{"compound": "PtPdCd2Sm4O12", "space_group": "R3, No. 146", "method": "DFT (r2SCAN)", "formation energy from the elements [eV per atom]": -2.28}
{"compound": "La7ThTa7SiO32", "space_group": "P1", "method": "r2SCANh", "formation energy from the elements [eV per atom]": -3.52}